vdW-DF2 predicts that the (100) surface plane of monoclinic ZnMnCr₂F₈ (#12) (thickness t = 10.2 Å) (remark: not the ground state) has a workfunction of 4.01 eV.

rVV10 predicts that a nanosheet of monoclinic SnTa₂HfSe₈ (#10) (2 ML) has a workfunction of 5.43 eV.

r2SCAN+D3(BJ) predicts that a nanosheet of monoclinic TiZr₃Se₂Te₆ (#10) (2 ML) has a workfunction of 5.03 eV.

DFT (r2SCAN) gives the (100) surface plane of orthorhombic AlAu₂Sr₂ (#43) (thickness t = 5.4 Å) a workfunction of 2.80 eV.

hybrid DFT (HSE06) predicts that a (001) thin film of Ir₆TiMg₅ (slab thickness ca. 13 Å, Miller indices {110} in the underlying cubic lattice, Zn substitution at the outermost Mg positions) has a workfunction of 4.30 eV.

rev-vdW-DF2 gives a (100) thin film of Zn₃Pt (slab thickness of about 8 Å) (remark: doubtful) a workfunction of 4.77 eV.

DFT (PBEsol) gives the (101) surface of Zr4CoGa (P4/mcc) (8.3 Å film) a workfunction of 3.72 eV.

hybrid DFT (HSE06) gives the (110) surface plane of monoclinic Ge₅Te₆ (#12) (thickness t = 5.8 Å) (remark: doubtful: this k-mesh is coarse for a metal) a workfunction of 4.90 eV.

DFT (PBEsol) gives the (311) surface plane of γ′-AlNi₃ (thickness t = 4.2 Å) a workfunction of 4.75 eV.

DFT (PBEsol) predicts that a (001) thin film of Au₂Ba₃Ge₄ (≈9-Å-thick layer with the outermost Ba substituted by La, indices in the ordered crystal's lattice basis) has a workfunction of 3.87 eV.

DFT (r2SCAN) gives the (110) surface of BaLa2Zn3 (P4/mmm) (10.7 Å film) a workfunction of 2.74 eV.

hybrid DFT (HSE06) gives the (11-20) surface plane of rhombohedral Ti₂HfC₂ (#166) (thickness t = 6.3 Å) a workfunction of 3.24 eV.

N12 gives the (010) surface plane of orthorhombic Mo₃V (#71) (thickness t = 10.9 Å) a workfunction of 4.26 eV.

hybrid DFT (HSE06) gives the (010) surface of LaNi2Al5 (Immm) (14.0 Å film) a workfunction of 4.03 eV.

DFT (PBEsol) predicts that the (010) surface plane of orthorhombic NiCo₄Ru (#38) (thickness t = 6.3 Å) has a workfunction of 4.60 eV.

rev-vdW-DF2 gives the (001) surface plane of monoclinic Sn₄AuNi (#14) (thickness t = 13.2 Å) a workfunction of 4.49 eV.

hybrid DFT (HSE06) gives the (11-20) surface plane of hexagonal ZnAuLa₂Si₂ (#187) (thickness t = 8.5 Å) a workfunction of 3.55 eV.

MGGAC predicts that the (100) surface of BaScSi (P4/nmm) (7.2 Å film) has a workfunction of 2.88 eV.

rMS-RPBEl predicts that the (110) surface of Sc2AsSb (P4/mmm) (16.9 Å film) has a workfunction of 4.19 eV.

DFT (r2SCAN) predicts that the (100) surface plane of orthorhombic Sc₅Sb₄Se (#71) (thickness t = 8.1 Å) has a workfunction of 3.91 eV.

DFT-LDA gives the (311) surface of AuIn2 (Fm-3m) (11.8 Å film) a workfunction of 4.54 eV.

DFT (r2SCAN) predicts that a (001) thin film of CuNiTe (≈12-Å-thick layer with the outermost Cu substituted by Mn, indices in the ordered crystal's lattice basis) has a workfunction of 3.95 eV.

DFT (PBEsol) gives the (010) surface plane of orthorhombic Cu₄Pt₂Co (#71) (thickness t = 3.6 Å) a workfunction of 4.91 eV.

DFT-LDA predicts that the (110) surface plane of tetragonal AuPt₂Hf (#123) (thickness t = 4.9 Å) (remark: doubtful) has a workfunction of 4.99 eV.

optB88-vdW predicts that a (100) film of CaZn2GaSi (about 8 Å thick (on the ordered crystal's own axes)) has a workfunction of 3.79 eV.

HISS predicts that the (10-10) surface of WCo4Al (P-3m1) (12.0 Å film) has a workfunction of 4.53 eV.

vdW-DF-cx predicts that the (110) surface of CrB-type HfAl (Cmcm) (12.3 Å film) has a workfunction of 3.37 eV.

hybrid DFT (HSE06) predicts that the (001) surface of NbMn4P2 (P42/mnm) (7.2 Å film) has a workfunction of 4.20 eV.

r2SCAN+SOC predicts that the (110) surface plane of tetragonal ZnLa₂Mg (#123) (thickness t = 10.7 Å) has a workfunction of 2.86 eV.

DFT (PBEsol) predicts that Bi substituting for Te (site 1 of 4) in a sheet of SnGeSb4Te8 (1 in 16) has a workfunction of 4.82 eV.

hybrid DFT (HSE06) predicts that a (100) thin film of Sc₆CN₂ (≈14-Å-thick layer with the outermost Sc substituted by Ga, indices in the ordered crystal's lattice basis) has a workfunction of 4.14 eV.

vdW-DF-cx predicts that a nanosheet of Zr₁₂S₆Se₁₇Cl (remark: doubtful) has a workfunction of 5.12 eV.